ScInSb2O8 (C2/c) was studied in r²SCAN, where its theoretical density equals 6.19 g/cm3 and its cohesive energy equals 4.99 eV atom⁻¹.